Computed values

* interstitial H in amorphous InGaZnO₄ (cooling rate of 270 × 10¹² K/s), 168-atom supercell, sample 6, EF at the CBM, referenced to ½H₂: DD-PBE0 (remark: a learned potential made the glass; the activation energy is too high, to judge by measurements) formation plus migration energy for long-range diffusion, from the lowest-energy site, charge state +1 0.51 eV
* adsorbed cyclo[C(C(CH₂)(CH₃))CH(O)CHC(CH₂)CHCH] on the Ru(0001) surface: RPBE//rev-vdW-DF2 (remark: the same calculation in rev-vdW-DF2 missed its lab check) E_form (ref. CH₄(g), H₂O(g), H₂(g)) 11.70 eV
* α-cristobalite SiO₂(101) surface with 4.9 single silanol groups per nm², Zr atom (in Cl3Zr; bonded to 3 Cl, and to 2 O of the surface) of the adsorbed product of the step O-SiMe3* + ZrCl4 → O-ZrCl3* + SiMe3Cl (earlier: SiMe3(NMe2) binds at O-H and loses NMe2 as HNMe2), adsorbed at a surface density of 0.61 × 10¹⁴ per cm²: r2SCAN ΔSCF on r2SCAN+rVV10 geometries (remark: its lab check passed, but had no case like this; its calibration, in a metal, may not carry over; the product may have lower forms; less sure for a transition metal in a compound) Zr 3d5/2 binding energy (referenced to the vacuum level of the adsorbate-free surface, calibrated to one measured line) 188.46 eV
* monoclinic HfO2 (P21/c), interstitial Ta, net spin 1 μB at charge -2 and 0 μB at charge -3: r²SCAN (remark: one charge is never the lowest (negative U); one charge would lose its carrier to a band; this method missed its lab check) (-2/-3) defect level above the top of the valence band 4.74 eV, (-2/-3) defect level below the bottom of the conduction band -0.15 eV